First-principles data

We ran r²SCAN on an atomically thin sheet of In3GaSe3S (remark: doubtful) and found that its VBM depth below vacuum is 6.29 eV.
When an atomically thin sheet of ZrSeTe is calculated with r²SCAN, the VBM depth below vacuum is 5.10 eV.
We ran revPBE on an atomically thin sheet of BiSb3Te6 and found that its VBM depth below vacuum is 4.51 eV.
We ran HSE06 on an atomically thin sheet of WSSe (ε_biax = -1% in plane) (remark: doubtful) and found that its VBM depth below vacuum is 6.14 eV.
When an atomically thin sheet of GeAsSe (ε_biax = +1% in plane) is calculated with HSE06+D3(BJ), the VBM depth below vacuum is 6.24 eV.
We ran HSE06 on an atomically thin sheet of CrOI (remark: not the ground state) and found that its VBM depth below vacuum is 5.66 eV.
When an atomically thin sheet of Sb2Se3 is calculated with HSE06, the VBM depth below vacuum is 5.53 eV.
When an atomically thin sheet of SnSe2 is calculated with PBE, the VBM depth below vacuum is 6.06 eV.
When a sheet of Cd2ZnCl6 (on the lattice of Mg2ZnCl6) is calculated with PBE, the VBM depth below vacuum is 7.74 eV.
When an atomically thin sheet of SnHgSe2 is calculated with HSE06@PBE (remark: doubtful), the VBM depth below vacuum is 6.02 eV.
We ran HSE06 on an atomically thin sheet of GeSSe (ε_biax = +2% in plane) (remark: doubtful) and found that its VBM depth below vacuum is 6.79 eV.
When an atomically thin sheet of MoSe2 is calculated with SCAN, the VBM depth below vacuum is 5.55 eV.